| formula | case | functional | sum of Wiberg-Mayer bond orders to the leaving ligand | relaxed bond stiffness (inverse compliance) of the bond being cleaved [N/m] | bond snapping energy (electronic, unrelaxed fragments) [kJ/mol] |
|---|---|---|---|---|---|
| gas-phase reaction SiF4(thf) → SiF4 + THF | thf: tetrahydrofuran | PBE0-D3(BJ) | 0.25 | 14 | 89 |